DFT results

Crystal; Symmetry; System; Method; Remark; Mean transverse normal strain [%]
W2Se3Te; P3m1, no. 156; uniaxial [11-20] strain of -2%; rev-vdW-DF2; -; 0.357
β-copper(I) tetraiodomercurate(II); -; uniaxial [110] strain of -1.2%; PBE; -; 0.325
TaSiC2; P6_3mc, no. 186; uniaxial [1-100] strain of +1.5%; PBE; -; -0.326
PtCoOSe; R3m, no. 160; uniaxial [11-20] strain of +1.5%; PBE; -; -0.446
In2GaSbAs2; P3m1, no. 156; uniaxial [0001] strain of +1.6%; PBEsol; -; -0.399
h-boron nitride; P6_3/mmc, no. 194; uniaxial [1-100] strain of +3%; rev-vdW-DF2; -; -0.206
MoVS3Se; P3m1; +1.5% uniaxial strain along [1-100]; PBE+D3(BJ); -; -0.289
HgZnTe2; P-4m2; -1.5% uniaxial strain along [110]; PBEsol; -; 0.601
Hf4S2Se3Te3; P3m1, no. 156; uniaxial [1-100] strain of -1%; PBE+D3(BJ); -; 0.190
silver copper oxide AgCuO; Cmme, no. 67; uniaxial [001] strain of +1.2%; PBE; doubtful; -0.461
ScGe2NbO8; I-4, no. 82; uniaxial [001] strain of +1%; PBEsol; -; -0.208
proustite (silver thioarsenite); -; uniaxial [0001] strain of +1.5%; PBEsol; -; -0.546
Si2C3; I-4m2; +2.4% uniaxial strain along [001]; r2SCAN; -; -0.509
zirconium tungsten molybdenum nitride ZrW2MoN4; P3m1, no. 156; uniaxial [11-20] strain of +1%; r2SCAN; -; -0.245
In4GaSb5; R3m; +0.5% uniaxial strain along [11-20]; PBE; -; -0.133
Hf3V2Se8Te2; P3m1, no. 156; uniaxial [1-100] strain of +1.5%; PBE+D3(BJ); -; -0.340